Relaxed structures from a DFT study of these cases:
- bulk polar (Pca21) ZrO2; stress-free
- bulk rock-salt TiN; stress-free
- a shorted capacitor of polar (Pca21) ZrO2 (001) between Ti-ended TiN(111) electrodes; 8 cation planes thick, rock-salt TiN strained to fit the film, abrupt single-domain model

They can include metastable forms, forms that only their symmetry keeps from distorting, and reference structures, such as a clean host or a free molecule. Many lattices were held, and may come from another functional. Learned potentials proposed many of the starting structures, and made any amorphous part.

A periodic stack of film and electrode (3 H, 30 N, 99 O, 40 Ti and 48 Zr atoms), relaxed in r2SCAN+rVV10 with its third lattice vector free:
220
Lattice="5.2694 0 0 0 15.1772 0 -1.2934 -0.4592 30.1507" pbc="T T T"
Zr 5.264 5.002 0.029
Zr 5.208 10.048 -0.002
Zr 2.526 12.61 0.012
O 0.898 1.513 0.718
O 3.53 5.942 0.732
O 3.547 11.007 0.771
O 3.507 0.855 0.89
O 0.885 6.584 0.873
O 0.929 11.548 0.853
O 4.172 3.508 1.068
O 1.533 3.94 1.085
O 4.1 8.56 1.101
O 4.094 13.615 1.119
O 1.422 14.071 1.122
O 1.498 8.965 1.207
Zr 0.198 2.498 2.458
Zr 2.831 4.953 2.462
Zr 0.195 7.651 2.519
Zr 2.835 9.997 2.483
Zr 0.194 12.662 2.49
Zr 2.828 14.993 2.513
O 1.956 1.51 3.229
O 4.596 5.942 3.225
O 4.596 0.866 3.283
O 1.959 6.587 3.285
O 4.601 11 3.281
O 1.965 11.647 3.293
O 3.865 3.557 3.675
O 1.229 3.894 3.679
O 3.874 8.627 3.736
O 3.888 13.65 3.749
O 1.24 14.012 3.749
O 1.25 8.983 3.773
Zr 2.529 2.539 4.997
Zr -0.103 4.92 4.996
Zr 2.521 7.616 5.05
Zr -0.111 9.987 5.058
Zr 2.521 12.66 5.061
Zr -0.115 15.029 5.054
O 0.759 1.547 5.737
O 3.401 5.921 5.744
O 3.384 0.846 5.758
O 0.759 6.607 5.772
O 3.401 10.987 5.816
O 0.769 11.653 5.821
O 4.114 3.542 6.243
O 1.48 3.921 6.239
O 4.108 8.608 6.308
O 1.474 8.983 6.324
O 4.105 13.652 6.315
O 1.469 14.034 6.317
Zr 0.209 2.542 7.54
Zr 2.841 4.914 7.537
Zr 0.218 7.613 7.583
Zr 2.848 9.976 7.605
Zr 0.214 12.674 7.608
Zr 2.856 15.03 7.587
O 1.996 1.566 8.236
O 4.636 0.827 8.26
O 4.614 5.914 8.263
O 1.985 6.614 8.299
O 4.609 10.988 8.362
O 1.97 11.654 8.37
O 3.897 3.54 8.79
O 1.266 3.926 8.778
O 3.905 8.611 8.867
O 1.267 8.983 8.871
O 3.909 13.65 8.869
O 1.275 14.037 8.878
Zr -0.129 -0.145 10.133
Zr 2.516 2.537 10.073
Zr -0.107 4.911 10.061
Zr 2.517 7.622 10.129
Zr -0.099 9.973 10.152
Zr 2.526 12.693 10.157
O 0.697 1.602 10.701
O 3.336 0.798 10.752
O 3.393 5.92 10.788
O 0.738 6.621 10.834
O 3.422 11.011 10.933
O 0.794 11.641 10.948
O 4.085 3.547 11.314
O 1.447 3.939 11.301
O 4.106 8.619 11.416
O 1.478 8.99 11.424
O 4.089 13.647 11.43
O 1.455 14.039 11.439
Zr 0.203 2.554 12.579
Zr 2.837 4.912 12.578
Zr 2.864 -0.127 12.69
Zr 0.208 7.588 12.671
Zr 2.854 9.997 12.691
Zr 0.211 12.684 12.705
O 2.033 1.656 13.093
O 4.687 0.77 13.192
O 2.006 6.642 13.323
O 4.564 5.932 13.371
O 4.618 10.993 13.52
O 1.953 11.63 13.598
O 3.914 3.563 13.83
O 1.268 3.974 13.821
O 3.924 8.624 13.96
O 1.294 9.006 13.973
O 3.939 13.597 13.992
O 1.277 14.046 13.999
Zr 2.478 2.553 15.049
Zr -0.208 -0.078 15.214
Zr -0.126 4.828 15.167
Zr 2.46 7.59 15.18
Zr -0.092 9.902 15.236
Zr 2.469 12.815 15.279
O 3.107 0.642 15.402
O 0.626 1.69 15.506
O 0.641 6.676 15.641
O 3.37 6.047 16.158
O 3.794 11.235 16.226
O 4.079 3.363 16.294
O 1.465 3.976 16.298
O 3.911 8.687 16.428
O 1.168 11.405 16.353
O 1.315 8.809 16.618
O 3.867 13.771 16.586
O 1.21 14.046 16.563
H -0.672 0.819 17.266
H -0.134 5.216 17.307
Zr -0.272 7.158 17.438
Zr 2.707 0.283 17.523
Zr -0.109 12.548 17.53
Zr 0.393 2.509 17.576
Zr 2.687 10.024 17.649
Zr 3.001 4.443 17.688
O 1.156 0.948 18.945
O 3.761 11.628 18.921
O 1.273 4.059 18.99
O 3.717 5.889 19
O 1.009 7.159 19.04
O 3.715 8.689 18.988
O 1.157 10.219 19.04
H 3.917 2.551 19.101
O 1.032 13.126 19.122
O 3.704 14.595 19.132
Ti -0.608 1.014 20.237
Ti 2.119 2.53 20.207
Ti -0.59 4.04 20.176
Ti 1.963 5.665 20.295
Ti 1.959 8.614 20.304
Ti -0.598 10.167 20.3
Ti 1.965 11.688 20.349
Ti 1.936 14.662 20.323
Ti -0.707 7.198 20.364
Ti -0.683 13.211 20.386
N 0.3 2.554 21.333
N 2.902 4.1 21.34
N 2.897 1.024 21.384
N 0.215 5.62 21.365
N 2.838 7.143 21.44
N 0.228 8.673 21.446
N 2.88 10.164 21.404
N 0.228 11.682 21.452
N 2.841 13.188 21.472
N 0.219 14.69 21.456
Ti 3.754 2.575 22.545
Ti 1.134 4.08 22.533
Ti 3.743 5.605 22.541
Ti 1.114 1.05 22.561
Ti 1.128 7.157 22.593
Ti 3.727 8.647 22.61
Ti 1.1 10.169 22.613
Ti 3.765 11.678 22.636
Ti 3.749 14.72 22.599
Ti 1.124 13.166 22.656
N -0.633 1.051 23.807
N 2.005 2.563 23.775
N -0.633 4.084 23.767
N 1.988 5.609 23.787
N -0.656 7.132 23.819
N 1.983 8.657 23.849
N 1.991 14.713 23.845
N -0.645 10.165 23.861
N 1.997 11.679 23.87
N -0.639 13.198 23.872
Ti 2.887 1.052 25.033
Ti 0.237 2.569 25.011
Ti 2.872 4.093 25.002
Ti 0.223 5.621 25.006
Ti 2.848 7.125 25.056
Ti 0.24 8.648 25.074
Ti 2.864 10.173 25.099
Ti 0.232 11.685 25.131
Ti 2.884 13.215 25.115
Ti 0.244 14.719 25.104
N 3.773 2.571 26.172
N 1.136 4.093 26.157
N 3.728 5.6 26.206
N 1.075 7.126 26.244
N 1.114 1.067 26.252
N 3.721 8.638 26.272
N 1.143 10.177 26.294
N 3.782 11.666 26.341
N 1.115 13.222 26.315
N 3.746 14.728 26.276
Ti 2.037 2.594 27.274
Ti -0.601 4.075 27.252
Ti 1.948 5.605 27.312
Ti 2.024 -0.417 27.422
Ti -0.711 1.1 27.374
Ti -0.701 7.091 27.361
Ti 1.926 8.627 27.388
Ti -0.589 10.096 27.373
Ti 2.028 11.726 27.36
Ti -0.622 13.22 27.423
O 0.245 2.652 28.507
O 2.917 4.089 28.476
O 2.818 1.168 28.645
O 0.194 5.578 28.596
O 2.74 7.072 28.592
O 0.145 8.49 28.693
Zr 1.321 1.955 30.142
Zr 1.214 7.1 30.102
Zr 3.867 14.617 30.116

A periodic stack of film and electrode (3 H, 30 N, 99 O, 40 Ti and 48 Zr atoms), relaxed in r2SCAN+rVV10 with its third lattice vector free:
220
Lattice="5.2694 0 0 0 15.1772 0 1.0001 6.4958 30.1553" pbc="T T T"
Zr 5.182 10.045 -0.001
O 3.446 1.015 0.67
O 3.492 11.156 0.698
O 0.853 11.672 0.719
O 0.858 1.549 0.798
O 3.452 6.039 0.838
O 0.744 6.649 0.765
O 4.072 8.716 1.149
O 1.46 9.029 1.148
O 4.137 13.806 1.101
O 1.494 14.071 1.106
O 4.091 3.611 1.242
O 1.446 4.045 1.284
Zr 2.796 10.076 2.442
Zr 0.181 12.756 2.426
Zr 2.816 15.175 2.392
Zr 0.206 2.637 2.529
Zr 0.149 7.675 2.475
Zr 2.836 5.023 2.553
O 4.568 0.968 3.23
O 4.566 11.088 3.206
O 1.929 11.738 3.223
O 1.957 1.625 3.276
O 4.57 6.04 3.328
O 1.918 6.684 3.268
O 3.828 8.723 3.717
O 1.202 9.064 3.716
O 3.838 13.776 3.68
O 1.205 14.123 3.689
O 3.885 3.639 3.793
O 1.239 4.001 3.808
Zr 2.492 7.706 5.022
Zr 5.124 10.08 4.997
Zr 2.496 12.774 4.98
Zr 5.13 15.122 4.993
Zr 2.503 2.642 5.061
Zr 5.138 5.003 5.077
O 0.732 11.756 5.749
O 0.731 1.626 5.783
O 3.364 6.023 5.805
O 0.743 6.693 5.802
O 3.363 11.09 5.751
O 3.381 16.135 5.783
O 4.078 3.641 6.334
O 1.447 4.003 6.338
O 4.082 8.71 6.278
O 1.443 9.076 6.279
O 4.082 13.758 6.262
O 1.448 14.129 6.266
Zr 2.812 10.076 7.547
Zr 5.447 12.762 7.541
Zr 5.456 2.635 7.588
Zr 2.818 5.012 7.595
Zr 5.444 7.71 7.566
Zr 2.814 15.122 7.554
O 4.582 6.022 8.333
O 1.938 6.696 8.33
O 4.576 11.079 8.296
O 1.938 11.756 8.298
O 4.574 16.132 8.325
O 1.95 16.806 8.324
O 3.858 8.708 8.832
O 1.227 9.074 8.829
O 3.862 13.757 8.823
O 1.224 14.127 8.828
O 3.873 3.643 8.867
O 1.236 4.003 8.868
Zr 2.501 2.646 10.126
Zr 5.135 5.002 10.128
Zr 2.493 7.705 10.109
Zr 5.121 10.067 10.097
Zr 2.485 12.768 10.095
Zr 5.126 15.123 10.108
O 3.354 11.081 10.845
O 3.372 6.021 10.871
O 0.734 6.69 10.869
O 0.723 11.752 10.852
O 3.37 16.138 10.87
O 0.738 16.804 10.871
O 4.087 3.645 11.41
O 1.453 4.003 11.409
O 4.072 8.706 11.384
O 1.432 9.071 11.365
O 4.065 13.76 11.368
O 1.437 14.126 11.388
Zr 2.802 10.059 12.633
Zr 5.436 12.778 12.637
Zr 2.838 5.016 12.666
Zr 5.457 7.7 12.657
Zr 2.822 15.131 12.664
Zr 5.472 17.81 12.668
O 1.957 6.717 13.396
O 4.532 11.098 13.41
O 1.889 11.727 13.438
O 4.59 16.112 13.402
O 4.573 6.03 13.462
O 1.938 16.802 13.467
O 3.897 8.694 13.936
O 1.259 9.103 13.909
O 3.888 13.725 13.922
O 1.258 14.145 13.944
O 3.916 3.605 13.956
O 1.282 4.048 13.953
Zr 5.068 4.925 15.247
Zr 2.445 7.76 15.202
Zr 5.031 10.085 15.197
Zr 2.371 12.757 15.216
Zr 5.071 15.068 15.217
Zr 2.428 17.911 15.253
O 1.133 6.348 16.027
O 3.761 16.487 16.038
O 3.809 6.386 16.174
O 1.06 11.385 16.207
O 3.695 11.445 16.155
O 1.163 16.457 16.189
O 1.072 8.879 16.354
O 3.688 13.957 16.376
O 1.117 3.816 16.513
O 3.752 3.849 16.513
O 3.782 8.945 16.486
O 1.124 13.898 16.508
Zr 2.499 5.396 17.531
Zr 5.16 7.554 17.539
Zr 2.523 15.293 17.543
Zr 5.123 17.47 17.532
Zr 2.344 10.128 17.564
Zr 4.937 12.678 17.581
O 0.886 5.983 18.821
O 3.507 16.87 18.826
O 3.817 10.9 18.86
O 1.177 12.037 18.897
O 3.564 4.504 19.06
O 0.926 18.344 19.057
Ti 1.897 7.664 19.97
Ti 4.498 15.204 19.995
Ti 4.504 6.11 20.109
Ti 4.57 9.201 20.136
Ti 1.865 16.745 20.128
Ti 1.787 4.556 20.228
Ti 2 10.725 20.244
Ti 1.924 13.662 20.155
Ti 4.429 18.302 20.236
Ti 4.636 12.162 20.256
N 2.748 6.147 21.228
N 5.438 7.659 21.226
N 2.822 9.16 21.243
N 5.381 16.72 21.237
N 5.348 4.618 21.332
N 5.482 10.651 21.298
N 2.845 12.224 21.315
N 5.447 13.723 21.266
N 2.794 15.217 21.251
N 2.709 18.245 21.331
Ti 0.998 6.162 22.443
Ti 3.657 7.663 22.407
Ti 1.076 9.145 22.429
Ti 3.697 13.736 22.45
Ti 1.016 15.219 22.43
Ti 3.72 10.679 22.518
Ti 1.079 12.187 22.526
Ti 3.642 16.713 22.461
Ti 1.005 18.244 22.487
Ti 3.637 19.801 22.472
N 4.522 6.148 23.671
N 1.913 7.645 23.662
N 4.57 9.158 23.684
N 1.933 10.671 23.717
N 4.565 12.203 23.726
N 1.916 13.722 23.715
N 4.541 15.219 23.697
N 1.886 16.734 23.686
N 4.507 18.261 23.677
N 1.87 19.801 23.674
Ti 2.788 6.132 24.904
Ti 5.421 7.657 24.914
Ti 2.8 9.148 24.917
Ti 2.764 15.242 24.933
Ti 5.401 16.741 24.934
Ti 2.753 18.295 24.895
Ti 5.393 19.791 24.903
Ti 5.418 10.682 24.978
Ti 2.819 12.227 24.96
Ti 5.42 13.711 24.959
N 1.002 6.121 26.093
N 3.7 7.642 26.08
N 1.075 9.144 26.146
N 3.664 10.667 26.147
N 1.042 12.181 26.15
N 1.009 15.235 26.14
N 3.677 16.774 26.079
N 1.022 18.267 26.074
N 3.608 19.797 26.085
N 3.651 13.736 26.181
Ti 4.506 6.102 27.212
Ti 1.962 7.554 27.204
Ti 4.596 9.091 27.235
Ti 1.948 10.661 27.171
Ti 1.948 16.769 27.174
Ti 4.532 18.322 27.158
Ti 1.85 19.773 27.206
Ti 4.525 12.142 27.345
Ti 1.869 13.717 27.277
Ti 4.525 15.282 27.278
O 5.466 16.927 28.321
O 5.555 7.541 28.387
H 3.27 8.338 28.382
O 2.818 18.295 28.371
O 2.96 12.652 28.584
H 5.779 12.729 28.572
O 2.561 15.371 28.582
O 5.205 19.844 28.573
O 2.575 21.111 28.598
O 4.6 10.469 28.812
H 5.07 14.66 28.919
O 1.901 10.098 29.003
Zr 3.572 19.265 30.031
Zr 6.198 6.516 30.056
Zr 3.513 9.268 30.145
Zr 6.142 11.439 30.124
Zr 3.456 14.052 30.088
